First-principles data

Within SevenNet-0 (machine-learned potential), KNa5P2 (P-6m2) is found to have a largest normal-mode wavenumber at the simulation cell's Brillouin-zone center of 243.8 cm^-1.
Within PET-OMat-S (machine-learned potential), CdHg4SeS3Te (C222) is found to have a largest normal-mode wavenumber at the simulation cell's Brillouin-zone center of 248.0 cm^-1 and a mixing energy relative to CdHg4Se4Te and CdHg4S4Te in the I-4m2 structure of 6.552 meV/atom.
AsPN2F4 (Cm) was studied in PET-MAD-S 1.6+D3(BJ) (machine-learned potential), where its largest normal-mode wavenumber at the simulation cell's Brillouin-zone center equals 1225 cm^-1 and its mixing energy relative to PNF2 and AsNF2 in the Cmc21 structure equals 7.787 meV/atom.
Within PET-OMat-S (machine-learned potential), Cs2ThIBr5 (I4mm) is found to have a largest normal-mode wavenumber at the simulation cell's Brillouin-zone center of 180.6 cm^-1 and a mixing energy relative to Cs2ThI6 and Cs2ThBr6 in the Fm-3m structure of 1.428 meV/atom.
Within MACE-MPA-0 (machine-learned potential), LuScFe4C4 (F222) is found to have a largest normal-mode wavenumber at the simulation cell's Brillouin-zone center of 789.4 cm^-1.
Within MACE-MPA-0 (machine-learned potential), Sr2TaTiNi2As4 (C222) is found to have a largest normal-mode wavenumber at the simulation cell's Brillouin-zone center of 242.3 cm^-1 and a mixing energy relative to SrTaNiAs2 and SrTiNiAs2 in the I-4m2 structure of 1.714 meV/atom.
Zr3Ti2Pt (Cmmm) was studied in PET-OMat-S (machine-learned potential), where its largest normal-mode wavenumber at the simulation cell's Brillouin-zone center equals 232.1 cm^-1 and its mixing energy relative to Ti5Pt and Zr5Pt in the Cmmm structure equals 6.126 meV/atom.
Within SevenNet-0 (machine-learned potential), Y3AlInN5 (Imm2) is found to have a largest normal-mode wavenumber at the simulation cell's Brillouin-zone center of 593.7 cm^-1.
Cs2RbNa15As6 (P31m) was studied in PBEsol, where its largest normal-mode wavenumber at the simulation cell's Brillouin-zone center equals 223.6 cm^-1 and its mixing energy relative to RbNa5As2 and CsNa5As2 in the P3m1 structure equals 1.286 meV/atom.
PdTl2Br5Cl (I4mm) was studied in PBEsol, where its largest normal-mode wavenumber at the simulation cell's Brillouin-zone center equals 317.4 cm^-1.
Mg3Zn3Se4O2 (R32) was studied in PBEsol, where its largest normal-mode wavenumber at the simulation cell's Brillouin-zone center equals 466.7 cm^-1.
MgZn5B2N6 (I4/mmm) was studied in MACE-MPA-0 (machine-learned potential), where its largest normal-mode wavenumber at the simulation cell's Brillouin-zone center equals 1715 cm^-1 and its mixing energy relative to Mg3BN3 and Zn3BN3 in the P4/mmm structure equals -2.644 meV/atom.
Within MACE-MPA-0 (machine-learned potential), LaB7C (P-6m2) is found to have a largest normal-mode wavenumber at the simulation cell's Brillouin-zone center of 1032 cm^-1.
MoPO4F (C2/c) was studied in PET-OMat-S (machine-learned potential) (remark: doubtful: it relaxed to a cell whose proportions differ from the given one's by over 8%), where its largest normal-mode wavenumber at the simulation cell's Brillouin-zone center equals 1080 cm^-1.
HfZr3Mn4Rh4Ge4 (P-43m) was studied in SevenNet-l3i5 (machine-learned potential), where its largest normal-mode wavenumber at the simulation cell's Brillouin-zone center equals 233.4 cm^-1 and its mixing energy relative to ZrMnRhGe and HfMnRhGe in the F-43m structure equals -1.250 meV/atom.
La2Cu6Al (P-3m1) was studied in PET-OMat-S (machine-learned potential), where its largest normal-mode wavenumber at the simulation cell's Brillouin-zone center equals 252.4 cm^-1.
Within GFN1-xTB (tight binding), Al5InP2As3Sb (Pmm2) is found to have a largest normal-mode wavenumber at the simulation cell's Brillouin-zone center of 427.6 cm^-1 and a mixing energy relative to In6P2As3Sb and Al6P2As3Sb in the Pmm2 structure of -144.7 meV/atom.
Ni7RuSi12 (C222) was studied in MACE-MPA-0 (machine-learned potential), where its largest normal-mode wavenumber at the simulation cell's Brillouin-zone center equals 416.2 cm^-1.
Au2HgSiSTe3 (Cm) was studied in PBEsol, where its largest normal-mode wavenumber at the simulation cell's Brillouin-zone center equals 478.4 cm^-1.
Within PBEsol, Sc2MgS4 (Fd-3m) is found to have a largest normal-mode wavenumber at the simulation cell's Brillouin-zone center of 363.6 cm^-1.
SnBiAs3S7 (Cm) was studied in PET-MAD-S 1.6 (machine-learned potential), where its largest normal-mode wavenumber at the simulation cell's Brillouin-zone center equals 365.3 cm^-1.
Ca5Ir3S9O3 (P-62m) was studied in SevenNet-l3i5 (machine-learned potential), where its largest normal-mode wavenumber at the simulation cell's Brillouin-zone center equals 432.4 cm^-1.
Cs2Na2LiBr5 (C2/m) was studied in PET-OMat-S+D3(BJ) (machine-learned potential), where its largest normal-mode wavenumber at the simulation cell's Brillouin-zone center equals 205.7 cm^-1.
Cr2Co3Ni3 (Fmmm) was studied in r2SCAN (remark: doubtful), where its largest normal-mode wavenumber at the simulation cell's Brillouin-zone center equals 317.8 cm^-1, its Poisson's ratio (Hill) equals 0.254, its longitudinal acoustic velocity (polycrystalline average) equals 5.766 km/s, its shear sound speed (polycrystalline) equals 3.313 km/s and its Debye temperature from elastic constants equals 494.8 K.